MFM capacitor at V = 0 (film: Pca21 Hf₀.₅Zr₀.₅O₂ (001), both electrodes: W (110)), thickness: 8 cation planes, alloy: ordered, electrodes: bcc W strained to the film, model: abrupt, single-domain, P reference: cubic fluorite, top interface: 1/2 added N per outermost cation by PBEsol on r2SCAN+rVV10 geometries (remark: not checked against measurements; such voltages were far off in lab checks, mostly with the wrong sign) => built-in bias from the top-minus-bottom electron barrier difference at zero electric displacement 0.06 V